Relaxed structures from a DFT study of a Si vacancy near the interface of SiO2 on Si(001) (model 3)

They can include metastable forms and reference structures, such as a clean host or a free molecule. Learned potentials proposed many of the starting structures, and made any amorphous part.

A periodic cell (H6O69Si132), relaxed in r2SCAN:
207
Lattice="10.8886 0 0 0 10.8886 0 0.5359 0.1607 30.0152" pbc="T T T"
O 2.812 8.169 0.151
O 8.323 2.675 0.25
Si 4.394 4.094 0.639
Si 1.66 7.079 0.615
Si 3.932 9.294 0.622
Si 1.277 1.268 0.726
Si 9.136 9.074 0.739
Si 7.244 1.54 0.779
Si 9.434 3.746 0.841
Si 7.448 7.349 0.769
Si 2.811 5.384 1.857
Si 5.571 8.177 1.944
Si 8.313 5.486 1.973
Si 0.083 8.178 1.971
Si 2.818 10.889 1.973
Si 5.664 2.742 2.056
Si 8.29 10.812 2.098
Si 10.925 2.588 2.193
Si 4.219 1.351 3.331
Si 1.484 4.056 3.332
Si 4.213 6.726 3.27
Si 6.972 4.124 3.406
Si 9.707 6.755 3.38
Si 1.448 9.529 3.355
Si 6.835 9.529 3.413
Si 9.622 1.225 3.526
Si 2.838 8.107 4.646
Si 2.847 2.699 4.699
Si 0.149 5.394 4.744
Si 5.538 5.418 4.731
Si 8.267 8.124 4.697
Si 8.276 2.689 4.767
Si 0.132 10.801 4.827
Si 5.519 10.887 4.769
Si 1.495 1.333 6.093
Si 6.902 1.34 6.124
Si 4.193 4.042 6.101
Si 9.667 4.029 6.101
Si 1.503 6.767 6.081
Si 6.911 6.771 6.079
Si 9.617 9.444 6.124
Si 4.163 9.469 6.067
Si 8.27 5.385 7.424
Si 5.541 8.125 7.437
Si 2.824 10.834 7.44
Si 5.544 2.681 7.479
Si 11.012 2.664 7.466
Si 2.833 5.402 7.47
Si 10.998 8.089 7.457
Si 8.266 10.838 7.47
Si 4.191 1.283 8.809
Si 9.641 1.307 8.832
Si 1.473 4.016 8.831
Si 6.928 4.037 8.821
Si 9.628 6.717 8.798
Si 4.196 6.77 8.831
Si 1.455 9.485 8.804
Si 6.894 9.468 8.821
Si 8.26 8.072 10.15
Si 2.852 2.644 10.173
Si 8.272 2.662 10.196
Si 5.567 5.395 10.174
Si 10.957 5.35 10.168
Si 2.819 8.152 10.176
Si 5.526 10.813 10.187
Si 10.995 10.823 10.192
Si 1.501 1.281 11.547
Si 6.881 1.291 11.529
Si 4.221 4.011 11.517
Si 1.433 6.744 11.458
Si 9.597 9.44 11.505
Si 9.619 4.013 11.594
Si 6.909 6.747 11.566
Si 4.179 9.478 11.6
Si 2.846 5.436 12.77
Si 10.94 8.045 12.842
Si 11.041 2.638 12.891
Si 5.563 2.656 12.923
Si 5.506 8.053 12.938
Si 8.199 10.756 12.854
Si 8.197 5.341 12.968
Si 2.862 10.873 12.999
Si 9.64 1.19 14.115
Si 1.576 4.064 14.154
Si 1.453 9.342 14.179
Si 4.304 6.498 14.26
Si 9.558 6.759 14.275
Si 6.828 9.458 14.301
Si 4.195 1.429 14.404
Si 6.883 3.967 14.391
Si 8.394 2.552 15.541
Si 10.992 5.315 15.479
Si 2.991 8.047 15.466
Si 10.976 10.705 15.478
Si 3.24 3.26 15.661
Si 8.19 8.094 15.674
Si 5.568 10.911 15.728
Si 5.265 4.768 15.973
O 1.154 0.871 16.167
Si 1.445 6.808 16.613
Si 10.121 3.587 16.765
O 5.687 6.159 16.818
Si 4.023 9.564 16.907
Si 9.408 9.664 16.912
Si 7.309 1.086 17.025
O 2.473 2.845 17.112
Si 1.002 2.114 17.201
O 5.602 3.743 17.301
Si 6.884 7.122 17.412
O 8.373 10.805 17.461
H 2.992 10.406 17.576
H 9.736 4.013 18.122
O 1.058 7.213 18.122
O 9.978 8.937 18.271
O 6.978 1.887 18.419
Si 5.442 8.608 18.465
O 0.559 1.42 18.605
Si 6.408 3.399 18.646
O 7.617 4.457 18.971
O 9.632 6.389 19.048
Si 10.636 7.655 19.001
Si 8.031 6.022 19.198
O 6.028 9.923 19.258
O 4.797 7.613 19.615
O 5.457 3.387 19.95
Si 10.954 1.329 20.14
O 9.346 1.194 20.409
O 11.162 8.153 20.441
O 4.68 0.926 20.602
Si 5.657 10.542 20.709
O 0.713 10.84 20.737
O 0.524 2.71 20.817
O 7.748 6.397 20.763
Si 4.634 2.494 21.011
O 3.109 2.972 21.003
Si 4.598 7.804 21.215
O 7.037 0.134 21.378
O 1.584 5.076 21.425
Si 10.947 9.484 21.352
Si 8.622 0.275 21.547
O 9.341 9.707 21.488
Si 1.698 3.449 21.629
O 3.081 7.364 21.556
O 4.908 9.366 21.557
O 5.582 6.863 22.084
Si 7.059 6.221 22.216
Si 2.357 6.157 22.353
O 5.286 2.666 22.482
O 7.014 4.654 22.632
O 0.725 9.232 22.79
O 8.859 0.897 23.018
O 3.492 5.287 23.115
O 1.472 2.979 23.151
O 7.831 7.03 23.386
Si 6.223 3.519 23.481
O 1.384 6.781 23.473
H 1.956 3.385 23.877
Si 0.706 8.152 23.987
O 7.205 2.508 24.268
Si 8.122 1.183 24.425
O 10.1 7.796 24.415
O 5.325 4.265 24.608
Si 3.949 5.1 24.645
Si 8.645 7.245 24.766
O 7.218 10.783 24.878
O 1.482 8.774 25.237
O 2.751 4.223 25.315
O 4.124 6.538 25.343
O 9.303 1.465 25.491
O 8.742 5.818 25.543
O 7.975 8.369 25.725
O 5.457 8.825 25.715
Si 6.898 9.565 25.913
H 2.953 10.667 26.037
O 0.761 2.681 26.149
Si 4.581 7.648 26.432
Si 2.22 9.479 26.486
Si 10.156 2.222 26.626
Si 2.034 3.562 26.608
O 9.368 3.597 26.996
Si 8.977 5.174 27.012
O 3.276 8.37 27.067
O 3.119 2.609 27.324
O 5.28 4.158 27.415
O 6.926 10.206 27.405
O 1.624 4.768 27.591
O 5.438 6.839 27.555
O 1.12 9.933 27.587
O 5.371 1.445 27.742
O 10.181 6.016 27.727
O 10.347 1.152 27.837
O 7.608 5.327 27.847
Si 4.565 2.818 28.009
Si 6.027 5.434 28.115
Si 6.143 0.224 28.491
Si 0.579 5.503 28.576
Si 11.017 10.749 28.573
O 9.911 9.72 29.177
O 1.381 6.701 29.302
O 5.093 10.17 29.294
H 7.697 7.273 29.351
O 7.205 0.906 29.49
O 4.405 3.104 29.595
O 10.919 4.415 29.63
O 5.762 5.338 29.718
H 2.353 2.368 29.757
O 0.923 0.344 29.891

A periodic cell (H6O69Si132), relaxed in r2SCAN:
207
Lattice="10.8886 0 0 0 10.8886 0 0.5359 0.1607 30.0152" pbc="T T T"
O 2.808 8.19 0.154
O 8.317 2.697 0.253
Si 4.396 4.106 0.638
Si 1.657 7.097 0.615
Si 3.926 9.315 0.628
Si 1.279 1.294 0.721
Si 9.141 9.098 0.744
Si 7.244 1.56 0.786
Si 9.428 3.77 0.842
Si 7.449 7.376 0.773
Si 2.814 5.405 1.857
Si 5.571 8.206 1.947
Si 2.816 0.028 1.975
Si 8.313 5.513 1.976
Si 0.086 8.2 1.977
Si 5.666 2.765 2.064
Si 8.296 10.837 2.104
Si 10.923 2.612 2.189
Si 4.217 1.378 3.338
Si 1.482 4.08 3.332
Si 4.216 6.755 3.272
Si 6.973 4.155 3.41
Si 9.706 6.782 3.386
Si 1.449 9.559 3.359
Si 6.835 9.557 3.418
Si 9.623 1.256 3.532
Si 2.843 8.141 4.649
Si 2.846 2.73 4.705
Si 0.152 5.423 4.748
Si 5.546 5.456 4.737
Si 8.269 8.155 4.703
Si 5.522 0.03 4.775
Si 8.281 2.724 4.772
Si 0.136 10.835 4.832
Si 1.497 1.365 6.105
Si 6.904 1.379 6.127
Si 4.194 4.083 6.098
Si 9.67 4.062 6.11
Si 1.507 6.803 6.082
Si 6.918 6.808 6.095
Si 4.166 9.505 6.076
Si 9.619 9.48 6.126
Si 8.283 5.423 7.442
Si 5.545 2.729 7.473
Si 11.017 2.702 7.478
Si 2.842 5.445 7.472
Si 11.004 8.127 7.457
Si 5.546 8.166 7.451
Si 2.83 10.871 7.455
Si 8.271 10.879 7.47
Si 4.195 1.344 8.811
Si 9.642 1.345 8.841
Si 1.486 4.061 8.835
Si 6.923 4.079 8.826
Si 4.199 6.812 8.845
Si 9.651 6.759 8.813
Si 1.458 9.514 8.813
Si 6.899 9.52 8.826
Si 8.27 8.119 10.144
Si 2.863 2.702 10.188
Si 8.263 2.702 10.197
Si 5.57 5.439 10.192
Si 10.997 5.4 10.188
Si 2.821 8.189 10.2
Si 5.534 10.885 10.184
Si 11.001 10.859 10.196
Si 1.505 1.329 11.541
Si 1.483 6.763 11.524
Si 9.604 9.475 11.508
Si 6.876 1.348 11.558
Si 4.226 4.066 11.557
Si 9.618 4.063 11.565
Si 6.916 6.809 11.562
Si 4.178 9.564 11.582
Si 10.946 8.077 12.849
Si 11.013 2.674 12.855
Si 8.228 5.404 12.946
Si 2.916 5.484 12.891
Si 5.528 8.166 12.9
Si 8.201 10.794 12.854
Si 5.568 2.727 12.974
Si 2.86 10.939 13.01
Si 9.63 1.232 14.099
Si 1.517 4.074 14.14
Si 1.45 9.394 14.162
Si 4.418 6.672 14.322
Si 9.558 6.805 14.293
Si 6.843 9.502 14.312
Si 4.215 1.461 14.448
Si 6.925 4.062 14.393
Si 10.922 10.7 15.445
Si 8.377 2.583 15.526
Si 10.974 5.33 15.493
Si 2.964 8.121 15.474
Si 3.057 3.181 15.696
Si 8.131 8.075 15.7
Si 5.572 10.925 15.756
O 3.967 4.502 15.997
Si 5.563 5.081 16.086
O 1.077 0.853 16.184
Si 1.462 6.8 16.602
Si 10.078 3.608 16.776
Si 4.019 9.589 16.939
Si 9.377 9.648 16.902
Si 7.318 1.107 17.023
Si 0.892 2.072 17.237
O 2.371 2.775 17.155
O 5.915 3.998 17.348
Si 6.793 6.89 17.294
O 8.38 10.824 17.45
H 3.049 10.452 17.671
H 9.667 4.045 18.12
O 1.059 7.191 18.112
O 10.017 8.961 18.25
O 7.002 1.91 18.419
Si 5.401 8.436 18.392
O 0.458 1.359 18.622
Si 6.516 3.438 18.715
O 9.599 6.425 19.022
Si 10.638 7.659 18.98
O 7.724 4.415 19.223
Si 8.014 6.026 19.225
O 6.069 9.719 19.209
O 4.711 7.492 19.557
O 5.42 3.372 19.899
Si 10.911 1.259 20.17
O 9.308 1.101 20.433
O 11.177 8.117 20.427
O 4.764 0.864 20.479
Si 5.663 10.421 20.621
O 7.72 6.504 20.767
O 0.709 10.788 20.757
Si 4.653 2.415 20.948
O 0.504 2.627 20.851
O 3.107 2.837 20.98
Si 4.516 7.735 21.152
O 1.586 4.967 21.419
Si 10.968 9.423 21.37
O 7.028 10.843 21.358
O 3.006 7.293 21.518
O 4.811 9.307 21.454
O 9.364 9.621 21.534
Si 8.6 0.163 21.563
Si 1.715 3.343 21.631
O 5.509 6.827 22.043
Si 7.001 6.231 22.194
Si 2.325 6.078 22.337
O 5.322 2.595 22.417
O 6.978 4.649 22.566
O 0.774 9.161 22.794
O 8.819 0.819 23.019
O 3.486 5.249 23.1
O 1.527 2.88 23.161
Si 6.221 3.491 23.419
O 7.705 7.021 23.419
O 1.346 6.688 23.463
H 1.997 3.317 23.879
Si 0.673 8.064 23.974
O 7.226 2.514 24.22
O 10.036 7.74 24.304
Si 8.114 1.176 24.421
O 5.314 4.208 24.56
Si 3.959 5.075 24.626
Si 8.592 7.233 24.751
O 7.195 10.805 24.915
O 2.756 4.228 25.321
O 4.169 6.516 25.314
O 1.386 8.639 25.284
O 9.312 1.477 25.465
O 8.708 5.816 25.543
O 7.989 8.385 25.725
O 5.462 8.822 25.72
Si 6.899 9.567 25.93
H 2.883 10.582 25.914
O 0.765 2.693 26.152
Si 4.589 7.632 26.414
Si 2.18 9.415 26.456
Si 10.158 2.226 26.611
Si 2.041 3.567 26.614
O 9.364 3.597 26.987
Si 8.976 5.175 27.007
O 3.269 8.337 27.036
O 3.129 2.611 27.325
O 5.297 4.159 27.41
O 6.929 10.193 27.43
O 5.445 6.836 27.547
O 1.641 4.768 27.608
O 1.13 9.925 27.582
O 5.385 1.45 27.738
O 10.195 6.017 27.697
O 10.348 1.145 27.813
O 7.621 5.332 27.867
Si 4.577 2.822 28.006
Si 6.036 5.437 28.115
Si 6.147 0.231 28.499
Si 0.582 5.516 28.569
Si 11.029 10.755 28.561
O 9.923 9.736 29.182
O 1.375 6.718 29.301
O 5.083 10.191 29.3
H 7.698 7.3 29.355
O 7.204 0.916 29.502
O 4.419 3.111 29.593
O 10.905 4.439 29.625
O 5.761 5.35 29.717
H 2.358 2.409 29.767
O 0.943 0.371 29.866

A periodic cell (H6O69Si132), relaxed in r2SCAN:
207
Lattice="10.8886 0 0 0 10.8886 0 0.5359 0.1607 30.0152" pbc="T T T"
O 2.814 8.189 0.145
O 8.325 2.696 0.246
Si 4.401 4.111 0.627
Si 1.659 7.099 0.603
Si 3.935 9.313 0.613
Si 1.28 1.292 0.712
Si 9.142 9.096 0.736
Si 7.248 1.558 0.77
Si 9.435 3.769 0.833
Si 7.454 7.372 0.764
Si 2.817 5.405 1.845
Si 5.576 8.201 1.938
Si 2.825 0.027 1.96
Si 5.673 2.766 2.049
Si 8.322 5.511 1.967
Si 0.09 8.201 1.966
Si 8.298 10.836 2.093
Si 0.043 2.613 2.183
Si 4.226 1.376 3.322
Si 1.491 4.081 3.324
Si 4.219 6.751 3.261
Si 1.457 9.558 3.344
Si 6.982 4.15 3.397
Si 9.715 6.781 3.376
Si 6.841 9.554 3.408
Si 9.629 1.254 3.519
Si 2.848 8.14 4.636
Si 2.857 2.727 4.693
Si 0.162 5.423 4.739
Si 5.552 5.448 4.721
Si 8.277 8.152 4.692
Si 5.528 0.028 4.763
Si 8.288 2.721 4.761
Si 0.143 10.832 4.817
Si 1.505 1.361 6.088
Si 6.913 1.373 6.114
Si 4.209 4.072 6.089
Si 9.68 4.06 6.096
Si 1.518 6.803 6.073
Si 6.923 6.8 6.076
Si 4.171 9.501 6.062
Si 9.63 9.477 6.114
Si 8.29 5.42 7.425
Si 5.551 8.158 7.432
Si 2.832 10.864 7.441
Si 0.139 2.699 7.461
Si 5.557 2.713 7.473
Si 2.862 5.445 7.455
Si 11.013 8.127 7.45
Si 8.281 10.875 7.457
Si 4.197 1.323 8.805
Si 9.659 1.337 8.826
Si 1.504 4.061 8.804
Si 6.941 4.071 8.813
Si 4.214 6.808 8.837
Si 9.648 6.762 8.796
Si 1.469 9.512 8.81
Si 6.908 9.508 8.803
Si 11.014 5.409 10.149
Si 8.272 8.126 10.138
Si 2.866 2.702 10.164
Si 8.289 2.699 10.189
Si 5.599 5.435 10.179
Si 2.829 8.177 10.196
Si 5.528 10.84 10.173
Si 11.011 10.858 10.197
Si 1.525 1.332 11.527
Si 6.903 1.306 11.506
Si 9.688 4.042 11.538
Si 4.235 4.071 11.518
Si 1.47 6.767 11.51
Si 9.618 9.466 11.507
Si 6.943 6.793 11.564
Si 4.194 9.508 11.606
Si 5.551 2.676 12.907
Si 11.069 2.692 12.884
Si 2.881 5.449 12.854
Si 8.356 5.463 12.929
Si 10.94 8.074 12.868
Si 8.198 10.778 12.855
Si 5.533 8.085 12.959
Si 2.873 10.939 12.982
Si 9.623 1.264 14.066
Si 7.16 3.869 14.1
Si 1.447 9.44 14.125
Si 1.576 4.072 14.209
Si 4.277 6.635 14.345
Si 6.858 9.464 14.318
Si 4.216 1.459 14.429
Si 9.645 6.79 14.408
Si 2.845 8.169 15.502
Si 10.89 10.717 15.453
Si 8.429 2.631 15.609
Si 11.163 5.411 15.608
Si 3.224 3.241 15.716
Si 8.093 8.037 15.749
Si 5.574 10.907 15.708
O 1.069 0.847 16.171
Si 4.602 5.17 16.588
Si 10.186 3.664 16.789
Si 1.881 6.586 16.919
Si 4.003 9.62 16.907
Si 9.339 9.653 16.92
Si 7.266 1.11 16.99
O 2.462 2.737 17.138
Si 0.967 2.078 17.225
Si 6.626 6.903 17.299
O 3.243 5.77 17.371
O 8.35 10.857 17.466
O 5.385 4.094 17.582
H 3.049 10.54 17.589
H 9.738 4.01 18.151
O 10.075 8.976 18.214
O 6.808 1.988 18.29
O 1.107 7.116 18.252
Si 5.372 8.517 18.417
O 0.51 1.38 18.616
Si 6.335 3.483 18.735
O 9.517 6.462 18.919
O 7.622 4.439 19.018
Si 10.637 7.639 18.955
Si 7.937 6.053 19.142
O 6.006 9.816 19.235
O 4.697 7.57 19.588
O 5.489 3.352 20.094
Si 10.918 1.272 20.15
O 9.306 1.137 20.399
O 11.058 8.104 20.447
O 4.682 0.871 20.591
O 7.697 6.413 20.728
Si 5.634 10.461 20.678
O 0.677 10.782 20.735
O 0.498 2.637 20.85
O 3.092 2.886 21.047
Si 4.62 2.416 21.077
Si 4.526 7.755 21.187
O 1.557 5.005 21.427
Si 10.911 9.432 21.363
O 7.01 10.943 21.357
O 4.861 9.311 21.537
Si 8.585 0.238 21.556
O 3.011 7.326 21.555
O 9.317 9.681 21.561
Si 1.677 3.381 21.651
O 5.512 6.801 22.04
Si 6.999 6.185 22.171
Si 2.311 6.105 22.346
O 5.249 2.574 22.564
O 6.962 4.609 22.575
O 0.74 9.178 22.78
O 8.801 0.922 23.002
O 3.464 5.257 23.108
O 1.448 2.938 23.182
O 7.736 6.983 23.375
Si 6.201 3.501 23.487
O 1.335 6.712 23.477
H 1.948 3.353 23.892
Si 0.661 8.094 23.969
O 7.204 2.535 24.307
O 10.028 7.771 24.322
Si 8.109 1.199 24.429
O 5.324 4.288 24.604
Si 3.939 5.106 24.634
Si 8.588 7.223 24.724
O 7.212 10.796 24.888
O 2.756 4.228 25.327
O 4.112 6.555 25.316
O 1.386 8.682 25.269
O 9.315 1.47 25.474
O 8.72 5.809 25.524
O 7.944 8.356 25.696
O 5.436 8.848 25.718
Si 6.889 9.567 25.906
H 2.881 10.618 25.921
O 0.759 2.697 26.163
Si 4.563 7.658 26.413
Si 2.172 9.449 26.449
Si 10.151 2.233 26.617
Si 2.038 3.571 26.617
O 9.353 3.602 26.991
Si 8.969 5.181 26.995
O 3.252 8.372 27.047
O 3.121 2.613 27.333
O 5.287 4.162 27.41
O 6.936 10.201 27.405
O 5.419 6.845 27.537
O 1.638 4.779 27.602
O 1.117 9.951 27.576
O 5.382 1.451 27.732
O 10.184 6.02 27.698
O 10.334 1.163 27.832
O 7.607 5.352 27.841
Si 4.573 2.822 28.003
Si 6.023 5.448 28.099
Si 6.153 0.23 28.48
Si 0.577 5.522 28.562
Si 11.018 10.766 28.562
O 9.917 9.736 29.176
O 1.369 6.726 29.294
H 7.703 7.294 29.347
O 5.099 10.183 29.287
O 7.21 0.917 29.485
O 4.423 3.108 29.593
O 10.914 4.441 29.621
H 2.356 2.399 29.749
O 5.759 5.358 29.706
O 0.928 0.368 29.877

A periodic cell (H6O69Si132), relaxed in r2SCAN:
207
Lattice="10.8886 0 0 0 10.8886 0 0.5359 0.1607 30.0152" pbc="T T T"
O 8.344 2.639 0.249
O 2.833 8.128 0.154
Si 4.38 4.07 0.641
Si 1.68 7.045 0.632
Si 3.947 9.256 0.633
Si 1.289 1.216 0.715
Si 9.148 9.039 0.731
Si 7.254 1.514 0.779
Si 9.459 3.703 0.846
Si 7.464 7.312 0.768
Si 2.82 5.351 1.881
Si 5.588 8.135 1.948
Si 5.668 2.711 2.044
Si 8.334 5.447 1.965
Si 0.094 8.145 1.971
Si 2.829 10.848 1.975
Si 8.3 10.775 2.091
Si 0.058 2.538 2.192
Si 4.236 1.309 3.325
Si 1.498 4.006 3.34
Si 4.237 6.685 3.282
Si 6.991 4.083 3.395
Si 9.725 6.713 3.376
Si 1.463 9.488 3.358
Si 6.854 9.486 3.413
Si 9.64 1.177 3.524
Si 2.857 8.068 4.647
Si 2.867 2.65 4.702
Si 0.164 5.349 4.743
Si 5.568 5.37 4.735
Si 8.287 8.078 4.695
Si 8.294 2.646 4.758
Si 0.149 10.755 4.831
Si 5.537 10.845 4.764
Si 1.518 1.282 6.098
Si 6.923 1.294 6.116
Si 4.223 3.986 6.097
Si 9.685 3.981 6.099
Si 1.526 6.72 6.075
Si 6.943 6.721 6.084
Si 4.186 9.426 6.067
Si 9.637 9.393 6.124
Si 8.3 5.333 7.436
Si 5.566 8.076 7.43
Si 2.847 10.782 7.449
Si 0.148 2.62 7.462
Si 5.568 2.622 7.483
Si 2.869 5.357 7.45
Si 11.018 8.034 7.455
Si 8.285 10.791 7.461
Si 4.218 1.224 8.826
Si 9.66 1.259 8.819
Si 1.517 3.978 8.807
Si 6.945 3.984 8.822
Si 4.227 6.717 8.824
Si 9.668 6.66 8.815
Si 1.477 9.421 8.803
Si 6.916 9.417 8.812
Si 8.278 8.023 10.139
Si 2.889 2.624 10.163
Si 8.292 2.608 10.187
Si 5.592 5.348 10.18
Si 11.027 5.294 10.174
Si 2.838 8.074 10.175
Si 5.548 10.733 10.203
Si 11.018 10.774 10.17
Si 1.536 1.245 11.495
Si 6.892 1.239 11.521
Si 4.266 3.962 11.542
Si 1.511 6.661 11.51
Si 9.638 9.373 11.48
Si 9.666 3.959 11.559
Si 6.965 6.673 11.565
Si 4.188 9.375 11.614
Si 10.984 7.996 12.827
Si 8.228 10.693 12.808
Si 11.055 2.56 12.852
Si 5.653 2.663 12.939
Si 2.901 5.332 12.88
Si 8.263 5.262 12.944
Si 2.869 10.845 12.942
Si 5.526 7.927 12.961
Si 9.61 1.163 14.088
Si 1.449 9.376 14.128
Si 1.513 3.973 14.184
Si 6.794 9.432 14.224
Si 4.219 1.381 14.329
Si 9.649 6.672 14.258
Si 6.813 4.12 14.397
Si 4.235 6.55 14.444
Si 8.377 2.641 15.384
Si 10.947 10.674 15.45
Si 2.862 8.141 15.482
Si 8.197 8.077 15.506
Si 11.094 5.349 15.565
Si 3.114 3.036 15.661
Si 5.582 10.891 15.655
O 1.111 0.772 16.216
Si 4.27 4.981 16.355
Si 10.097 3.574 16.698
Si 7.255 1.229 16.845
Si 1.775 6.598 16.811
Si 9.268 9.736 16.802
Si 4.16 9.482 16.884
Si 0.906 2.039 17.215
O 2.42 2.66 17.158
O 3.05 5.669 17.301
O 8.302 10.924 17.42
O 5.46 4.641 17.461
Si 7.718 7.657 17.754
H 3.289 10.313 17.772
O 6.664 2.226 18.03
H 9.631 3.921 18.058
O 1 7.334 18.075
O 9.399 8.55 18.174
Si 6.24 3.714 18.544
Si 5.696 8.696 18.466
O 0.404 1.37 18.612
O 7.571 4.554 19.004
Si 10.603 7.601 18.979
O 6.015 10.116 19.227
O 9.823 6.215 19.285
Si 8.189 6.001 19.363
O 5.143 7.646 19.618
O 5.327 3.509 19.859
Si 10.837 1.473 20.152
O 11.076 8.422 20.271
O 9.226 1.374 20.432
O 4.58 1.038 20.561
O 0.456 2.897 20.687
Si 5.587 10.682 20.682
O 0.581 0.147 20.868
O 7.856 6.384 20.898
Si 4.565 2.608 20.962
O 3.038 3.064 21.041
Si 4.734 7.865 21.179
Si 10.802 9.629 21.322
O 6.927 0.327 21.396
O 1.576 5.22 21.359
O 3.211 7.372 21.407
O 9.187 9.824 21.375
Si 8.517 0.409 21.542
O 4.896 9.454 21.498
Si 1.61 3.593 21.57
O 5.683 6.998 22.16
Si 2.429 6.251 22.271
Si 7.123 6.283 22.335
O 5.301 2.767 22.393
O 7.014 4.729 22.766
O 0.505 9.266 22.759
O 8.827 0.93 23.035
O 1.269 3.147 23.078
O 3.506 5.335 23.065
O 1.505 6.947 23.384
Si 6.185 3.54 23.495
O 7.943 7.093 23.462
H 1.766 3.495 23.827
Si 0.735 8.233 23.971
O 7.133 2.493 24.272
Si 8.082 1.192 24.444
O 5.231 4.212 24.617
Si 3.893 5.103 24.614
O 10.235 7.725 24.579
Si 8.733 7.26 24.863
O 7.207 10.769 24.88
O 1.582 8.966 25.114
O 2.658 4.253 25.251
O 4.108 6.524 25.332
O 9.256 1.485 25.511
O 8.747 5.816 25.608
O 5.505 8.772 25.7
O 8.058 8.409 25.784
Si 6.919 9.554 25.929
O 0.738 2.663 26.136
H 3.028 10.741 26.151
Si 4.585 7.629 26.416
Si 2.26 9.535 26.468
Si 10.14 2.211 26.644
Si 2.006 3.564 26.57
O 9.371 3.587 27.045
O 3.277 8.374 27.018
Si 8.976 5.162 27.073
O 3.124 2.63 27.26
O 5.294 4.142 27.413
O 6.91 10.206 27.41
O 1.106 9.909 27.544
O 1.604 4.761 27.564
O 5.422 6.819 27.551
O 10.344 1.122 27.834
O 5.34 1.428 27.755
O 10.17 6.005 27.796
O 7.599 5.314 27.888
Si 4.549 2.815 27.996
Si 6.014 5.421 28.128
Si 6.128 0.216 28.502
Si 0.591 5.474 28.597
Si 11.018 10.712 28.559
O 9.918 9.679 29.165
O 1.412 6.659 29.315
O 5.095 10.146 29.305
H 7.703 7.249 29.351
O 7.203 0.898 29.483
O 4.366 3.11 29.578
O 10.96 4.361 29.638
H 2.361 2.308 29.735
O 5.735 5.33 29.727
O 0.937 0.293 29.873
